DFT results

Within HSE, AlRhF6 [R-3] (remark: doubtful: it includes the strain energy of another functional's geometry) is found to have an energy of mixing ΔE_mix (reference states: RhF₃ and AlF₃, both in space group R-3c) of 30.10 meV per atom.